β-ZrF$_4$(100) with one extra ZrF$_4$ unit, reaction Zr(OCH3)* + F* + CH3OH(g) → Zr(OCH3)2* + HF(g) at the added Zr atom (originally bonded to 6 F), 1.54 nm² cell
functional: rev-vdW-DF2//r²SCAN+rVV10
remark: not checked against measurements; a state may be metastable
reaction energy of the ligand's uptake: 0.09 eV

amorphous In-Ga-Zn-O (In:Ga:Zn = 2:1:2), O atom (bonded to 3 In and 1 Zn; 3.71 Å from the defect) at an O vacancy holding two H (charge 0; as two H on metals; the missing O was bonded to 3 In and 1 Zn; nearest metals In at 2.0 Å, Zn at 2.1 Å, In at 2.2 Å, In at 2.3 Å and Zn at 3.6 Å)
functional: r2SCAN
remark: not checked against measurements; a learned potential made the glass; with the core hole its sign may differ
initial-state O 1s binding-energy shift (relative to its element's mean in the defect-free film): 0.62 eV
initial-state O 1s binding-energy shift (relative to the same atom without the defect): 0.10 eV